Simulation summary

Q: What does r2SCAN+rVV10 give for P63/mmc Be(10-10) on Pnma TiSi(001), fit 3?
A: The work of separation per unit area is 3.31 J/m², the minimum distance across the interface d$_{min}$ is 2.13 angstrom and the contact potential difference (CPD) is 0.680 eV.